First-principles data

We ran PBE on the Cd2ZnTe3 (100) surface (space group I-4m2) (4.6 Å film) and found that its conduction band minimum below the vacuum level is 3.4 eV.
We ran PBE on the (010) surface of ZrTiSi2 (space group Pmc21) (15.5 Å film) and found that its surface formation energy is 2.3 J/m2.
When the LaFeGe3 (100) surface (space group I4mm) (6.5 Å film) is calculated with PBEsol, the surface formation energy is 1.3 J/m2.
We ran LDA on the monoclinic InGaO3 (100) surface (12.7 Å film) and found that its ionization potential is 7.1 eV.
When SnSi3C2Ge2 (space group R3m) is calculated with rSCAN, the density of states N(E) averaged over approximately E_F ± 0.4 eV is 0.112 states/eV per atom.
When a sheet of MgCdCl4 (space group P2/c) (2 layers) is calculated with PBE0@PBE, the ionization potential is 9.3 eV.
When In substituting for Cr in WMo2CrN4 (space group P-3m1) (1 in 4) is calculated with LDA, the substitution energy E_sub is 4.1 eV.
When Ta3CoW2Mo3 (space group R3) is calculated with PBEsol, the density of states N(E) averaged over approximately E_F ± 0.4 eV is 0.728 states/eV per atom, the spin polarization around the Fermi energy is 8.85 % and the max. atomic spin moment m_s is 1.407 Bohr magnetons.
When Ru2Co4PtGe2Si2 (space group P3m1) is calculated with MACE-MPA-0 (machine-learned potential), the Hill-averaged shear modulus G_H is 47.06 GPa, the Young's modulus (Voigt–Reuss–Hill average) is 130.5 GPa, the elastic stiffness coefficient c11 is 285.9 GPa, the elastic stiffness coefficient c12 is 189.8 GPa, the elastic stiffness coefficient c13 is 134.9 GPa and the elastic stiffness coefficient c33 is 251.8 GPa.
When the Sb2SeTe2 (010) surface (space group Cm) (6.3 Å film) is calculated with PBE, the ⟨d_NN⟩ is 2.782 Å, the slab thickness between the outermost nuclei is 4.406 Å and the minimum nearest-neighbour distance is 2.531 Å.
We ran vdW-DF2 on neutral Ge on the Sb site (site 2 of 2) in a sheet of GeSb2Se4 (28-atom cell) (remark: doubtful) and found that its M_tot per cell is 0.027 Bohr magnetons and its max. atomic spin moment m_s is 0.004 Bohr magnetons.
When hafnium trisulphide (space group P21/m) is calculated with PBE0@PBE, the calculated band gap E_g is 2.7 eV. In experiments on it, the optical gap is 2.8 eV (ZrSe3 type, optical absorption).